We ran DFT-r2SCAN on a free-standing (110) nanofilm (thickness 0.62 nm) of CoSi in P2_13, No. 198 (12 atomic layers, both faces Si-terminated and cut 0.58 Å above the next Co/Si layer) (remark: this method missed its lab check on elements' work functions; magnetic here, unlike the bulk, perhaps spuriously) and found that its work function Φ is 5.04 eV.

We ran PBEsol ΔSCF on r2SCAN geometries on sodium at the indium position (Na_In) in bixbyite In2O3 (charge -2, on the In site with 6 O at 2.18 Å, atom: In with 6 O at 2.12 to 2.28 Å, 3.3 Å from the defect) (remark: such values missed their lab check, which had only other elements) and found that its In 3d XPS chemical shift vs. the equivalent site in the defect-free crystal is -0.81 eV and its In 3d core-level shift with respect to the site-averaged pristine bulk value is -0.80 eV.

We ran HSE06 ΔSCF on a C atom (bonded to 4 Si at 1.80 to 1.88 Å; 2.6 Å from the defect's centre; 1.5 Å into the 4H-SiC from the interface at the Si face (0001) of 4H-SiC) at a C dangling bond (backed by three Si, a C adatom on the hollow site) (charge -1; 0.4 Å into the amorphous SiO2 from the interface at the Si face (0001) of 4H-SiC) in a stack of 4H-SiC/SiO2 heterostructure formed on the polar faces (model no. 3) (remark: atoms' shifts narrowly missed their lab check; one small model of the interface) and found that its C 1s chemical shift relative to the same atom in the absence of the defect is -0.74 eV.

We ran ωB97M-V//ωB97X-D3(BJ) on the gas-phase dissociative ionization e⁻ + 4-CF3C6H4NH2 → C7H5F3N⁺ (SMILES [NH]c1ccc(C(F)(F)F)cc1) + H + 2 e⁻ (parent molecule: 4-(trifluoromethyl)aniline) and found that its Eth (thermochemical, 0 K) is 12.40 eV.

When AlCu in C2/m, No. 12 (0.2 at.% excess Cu, cell with β = 125°) is calculated with RPBE + dilute-defect thermodynamics (remark: the same calculation in r2SCAN missed its lab check on diffusion in compounds; a lower path may exist), the Q_eff ∥ c (300 °C, Al antisite-vacancy pair, formation + migration) is 2.42 eV and the Q_eff ∥ c (300 °C, Cu antisite-vacancy pair, formation + migration) is 1.92 eV.

We ran r2SCAN ΔSCF on r2SCAN+rVV10 geometries on a C atom (bonded to 2 H, C and Si) of intact adsorbed Si(nPr)(OMe)3 on hydroxylated m-HfO2(-111) slab with 2.3 singly coordinated and 2.3 bridge-bonded OH groups per nm² of surface (coverage 0.76 per nm²) (remark: not checked against measurements) and found that its core-level C 1s binding-energy shift (relative to C bonded to 2 H, C and Si in gaseous Si(nPr)(OMe)3) is -0.90 eV, its initial-state part of the C 1s shift (relative to C bonded to 2 H, C and Si in gaseous Si(nPr)(OMe)3) is 0.25 eV and its final-state (screening) part of the C 1s shift (relative to C bonded to 2 H, C and Si in gaseous Si(nPr)(OMe)3) is -1.15 eV.

When the polar Pca2₁ phase of Hf0.5Zr0.5O2 with 6.25 cat.% Ti ((111) film at +1% biaxial strain, one quasi-random Hf15Zr15Ti2O64 cell, uniform polarization reversal with the polar and spacer layers swapping roles) is calculated with DFT-r2SCAN (remark: not checked against measurements), the ΔE(reversed − initial), same dopant site occupancy is 0.0 meV per formula unit and the half the switched polarization along c is 45.9 μC/cm².

We ran rev-vdW-DF2 on N,N'-dimethylacetamidinate adsorbates on the Al/Sc-terminated Al3Sc(111) surface (2.03 nm² cell, Me-amd: N,N'-dimethylacetamidinate) and found that its Φ at 3.4 adsorbates per nm² is 2.31 eV, its average Bader charge per adsorbate at a coverage of 3.4 nm⁻² is -1.13 e, its Φ at 3.9 adsorbates per nm² is 2.09 eV and its average Bader charge per adsorbate at a coverage of 3.9 nm⁻² is -0.94 e.

When a C atom (in CO; bonded to O, and to Ir of the surface) of reacted CoCp(CO)2 (split into C6H5CoO (on Ir) and CO (on Ir)) on O-covered Ir(111) (0.25 ML, fcc sites, 2×2) (coverage 0.98 per nm²) is calculated with PBEsol ΔSCF on r2SCAN+rVV10 geometries (remark: not checked against measurements; other products may be lower), the C 1s core-level shift (CLS) referenced to gaseous CpCo(CO)₂ (C bonded to O and Co) after addition of the adsorbate-free substrate's work function is -0.93 eV.

When one Mo atom on free-standing monolayer h-BN with a single N vacancy is calculated with r2SCAN+rVV10 (remark: not checked against measurements; assumes that the spin changes freely), the penetration barrier from above, relative to the landing site is 3.17 eV and the Eb(bottom→top) through the sheet, referenced to the landing site is 3.17 eV.

When the reaction NH2* + pyrrole → NC4H4* + NH3 on amorphous Si3N4 with 4.3 NH2 and 4.3 NH per nm² (1.16 nm² cell) is calculated with r2SCAN+rVV10 (remark: this method missed its lab check on barriers; its edge-sharing tetrahedra may be unusually reactive; one patch of a glass that a learned potential made; the slab has a lower form), the activation barrier from the adsorbed state is 1.63 eV and the apparent barrier (transition state vs. separated reactants) is 0.83 eV.

When the Ta(GeH3)Cl3 + Cl⁻ channel of DEA to gaseous Ta(GeH3)Cl4 is calculated with PBE0-D3(BJ)//ωB97X-D3(BJ) (remark: not checked against measurements), the Eth (thermochemical, 0 K) is 0.35 eV.

We ran optB88-vdW//rev-vdW-DF2 on Ru(CH3C(O)CC(CH3)O)(acac)(CO)2 adsorbed on Ru/Si-terminated CsCl-type RuSi(110) (acac: acetylacetonate) (remark: the same calculation in rev-vdW-DF2 missed its lab check) and found that its formation energy relative to Ru(s), CH4(g), H2O(g) and H2(g) is 12.19 eV.

We ran HSE06 on r2SCAN geometries on a Ga atom (bonded to 4 O; to 5 O without the defect; 3.27 Å from the defect) at an O vacancy (charge +2; the missing O was bonded to 1 In and 3 Ga; nearest metals In at 2.0 Å, Ga at 2.2 Å, Ga at 2.4 Å, Ga at 2.8 Å and Ga at 3.3 Å) in amorphous ternary oxide containing indium and gallium in a mole ratio of 1 to 5 (remark: such values missed their lab check; a learned potential made the glass; includes a lasting rearrangement of the glass) and found that its ⁷¹Ga C_Q is -22.2 MHz.

We ran rev-vdW-DF2 with HSE06 band edges on antimony at the germanium position (Sb_Ge) in zinc-blende GeSi (with the pure elements as reservoirs) (remark: not checked against measurements) and found that its E_form (EF at midgap) is 0.98 eV and its energetically most favorable charge state, Fermi level halfway between VBM and CBM is 1 e.

When BuNH2 adsorbed on α-cristobalite SiO2(101) with 2.4 OSiMe3 and 2.4 OH per nm² (coverage 0.61 per nm², intact) is calculated with r2SCAN+rVV10 (remark: one of several forms of this termination), the slab deformation energy is 0.35 eV, the deformation energy of the adsorbate is 0.02 eV, the ΔE_int of the deformed adsorbate and slab is -1.32 eV and the nonlocal dispersion contribution to the adsorption energy is -0.40 eV.

When a defect pair of substitutional carbon and substitutional aluminum (C_Ge–Al_Ge) in Ge (at the measured lattice, charge -1, atom: C with 1 Al at 2.06 Å and 3 Ge at 2.08 Å, part of the defect) is calculated with HSE06 ΔSCF on r2SCAN geometries (remark: such values missed their lab check; one k-point can split like atoms by about 0.3 eV), the ΔEB(C 1s) relative to C_Ge (q = 0) is -0.71 eV.

When a missing indium atom (v_In) in InP (charge -2, spin 1/2, about C3v symmetry, nucleus: In with 4 P at 2.51 to 2.59 Å, 4.9 Å from the atom with the most spin, mean of 6 alike) is calculated with DFT-HSE06 (remark: the isotropic part lacks core polarization), the smallest-magnitude principal value of the ¹¹⁵In hyperfine tensor is -7.11 MHz, the principal ¹¹⁵In hyperfine coupling constant of intermediate magnitude is -7.52 MHz and the largest-magnitude principal component of the indium-115 hyperfine interaction is -7.89 MHz.

We ran r2SCAN+rVV10 on Mn on Mo's site beside a vacancy of Te in free-standing monolayer 2H-MoTe2 (remark: such values missed their lab check) and found that its (−/2−) charge transition level above the VBM is 1.58 eV, its (−/2−) charge transition level below the CBM is -0.41 eV and its (-1/-2) charge transition level relative to the vacuum level is -3.49 eV.

When cobalt at the boron position (Co_B) in cubic BN (charge -1, 3 unpaired electrons, no free-carrier scattering) is calculated with r2SCAN + T-matrix and Boltzmann transport (remark: this method missed its lab check on dopants that give free carriers; the defect's scattering is probably a little low; leaves out scattering by the defect's spin or reorientation), the lattice thermal conductivity at 300 K for a defect concentration of 1 × 10¹⁷ cm⁻³ is 811 W/m·K, the κL at 300 K with 1 × 10¹⁸ defects/cm³ is 784 W/m·K, the lattice thermal conductivity κl (300 K, 1e19 defects/cm³) is 654 W/m·K, the lattice heat conductivity for 1 × 10²⁰ defects per cubic centimetre at 300 K is 347 W/m·K and the lattice thermal conductivity at 300 K for a defect concentration of 1 × 10²¹ cm⁻³ is 112 W/m·K.

When the gas-phase oxidative addition Ir(CH2CHCH2)(CO)3 + Si2H6 → Ir(CH2CHCH2)(SiH3)2(CO)3 is calculated with ωB97X-D3(BJ), the molar reaction entropy ΔrS at T = 298 K and p = 1 bar is -155.5 J/(mol K) and the ΔZPE_rxn is 8.1 kJ mol⁻¹.

We ran ωB97M-V//ωB97X-D3(BJ) on the gas-phase dissociative ionization e⁻ + Ti(MeCp)Br3 → TiBr3⁺ + MeCp + 2 e⁻ (remark: not checked against measurements) and found that its Eth (thermochemical, 0 K) is 11.97 eV.

We ran harmonic transition-state theory on RPBE//rev-vdW-DF2 on SiBrCl_ads → SiBr_ads + Cl_ads on silicon-terminated tetragonal WSi2(112) and found that its log10 k_fwd (s⁻¹) at 200 °C is 9.1, its log10 k_fwd (s⁻¹) at 300 °C is 9.7, its log10 k_fwd (s⁻¹) at 400 °C is 10.1 and its base-10 logarithm of the per-site reverse rate constant in s⁻¹ at 300 °C and unit coverages is 6.1.

When a nickel interstitial (Ni_i) in GaN (net spin 2 μB at charge +2 and 1 μB at charge +1) is calculated with HISS (remark: such values missed their lab check), the E_rel (q = +2, from the q = +1 geometry) is 1.04 eV, the S (q = +2, from the q = +1 geometry) is 41, the effective phonon energy ħΩ in charge state +2, along the +2/+1 configuration coordinate is 23 meV, the E_rel (q = +1, from the q = +2 geometry) is 0.91 eV, the S (q = +1, from the q = +2 geometry) is 40 and the effective phonon energy ħΩ in charge state +1, along the +2/+1 configuration coordinate is 20 meV.

We ran HSE06 (relaxed in HSE06) on the N dopant at the O site of amorphous Ga-Zn-O with cation ratio Ga:Zn = 1:1 (at an O site originally bonded to Ga at 1.83 Å, Ga at 1.84 Å, Zn at 1.98 Å) (remark: a learned potential made the glass; not checked against measurements, and a related check on crystals missed; one site in one model) and found that its effective U of the defect is 1.16 eV.

We ran harmonic transition-state theory on r2SCAN+rVV10//rev-vdW-DF2 on the reaction AlH(CH3)Br* → AlH(CH3)* + Br* on Al-terminated Al3Ta(110) (remark: the same calculation in rev-vdW-DF2 missed its lab check on barriers; no saddle was found on the path) and found that its log10 k_fwd (s⁻¹) at 200 °C is 8.9, its log10 k_fwd (s⁻¹) at 300 °C is 9.8, its log10 k_fwd (s⁻¹) at 400 °C is 10.4, its base-10 logarithm of the per-site reverse rate constant in s⁻¹ at 300 °C and unit coverages is 13.1 and its base-10 logarithm of the reactive sticking coefficient at 300 °C is 0.0.

We ran DFT-PBEsol on anatase TiO2 co-doped with 1 N substituting for O and 1 interstitial H per 8 formula units (lowest arrangement found, stress-free, space group Cm, the ideal anatase cell's axes a ≤ b) (remark: the same calculation in PBEsol on the r2SCAN+rVV10 structure missed its lab check) and found that its ion-clamped dielectric constant in the a direction is 6.95, its optical dielectric constant along the b axis is 7.11 and its optical-frequency dielectric constant for E ∥ c is 6.33.

When the reaction MoCl5 → MoCl4* + Cl* at a full inhibitor layer of butanethiol (bound by BuSH → C4H9* + S* + ½ H2; 2.7 per nm²) on clean W(110) surface (1.48 nm² cell) is calculated with r2SCAN+rVV10 (remark: the inhibitors move aside, over an unknown barrier), the interatomic distance between the reacting molybdenum and chlorine atoms at the transition state is 3.52 Å, the interatomic distance between the reacting molybdenum and tungsten atoms at the transition state is 2.63 Å and the interatomic distance between the reacting chlorine and tungsten atoms at the transition state is 2.40 Å.

When gaseous SnFI⁺ (doublet, cation of: fluoroiodotin) is calculated with ωB97X-D3(BJ), the d(Sn–F) is 1.912 Å, the d(Sn–I) is 2.928 Å and the fluorine–tin–iodine angle is 77 °.

We ran scalar-relativistic r2SCAN on an isolated neutral Si–Ga atom pair (lowest electronic state found, positive if the Ga end is positive) and found that its electric dipole moment μ(r = 1.8 Å) is 1.14 D, its electric dipole moment μ(r = 2 Å) is 0.55 D and its electric dipole moment μ(r = 2.2 Å) is 0.80 D.

We ran HISS on the self-trapped-hole peroxide state (q = +2) in a-In-Ga-Zn-O with In:Ga:Zn = 4:2:3 (on atoms within a few Å of an O site at the top of the valence band, originally bonded to In at 2.10 Å, In at 2.11 Å, In at 2.17 Å, Zn at 2.34 Å) (remark: a learned potential made the glass; not checked against measurements, and a related check on crystals missed; a single hole may be bound too weakly; one site in one model) and found that its effective U of the defect is -0.43 eV.

When a regular Si-Si bond with added 2 F near the interface of SiO2 on Si(001) (model 2) (1.9 Å into the Si from interface 1) is calculated with HISS (remark: one site in one model; not checked against measurements), the passivation energy gain relative to 2 free F atoms (positive = bound), for charge +2 both with and without the added atoms is 9.18 eV, the passivation energy gain relative to 2 free F atoms (positive = bound), for charge 0 both with and without the added atoms is 9.69 eV, the binding energy (positive if bound) relative to 2 free F atoms (Fermi level at the VBM of Si) is 9.69 eV, the binding energy (positive if bound) relative to 2 free F atoms (Fermi level at mid-gap of Si) is 9.69 eV and the binding energy (positive if bound) relative to 2 free F atoms (Fermi level at the CBM of Si) is 9.69 eV.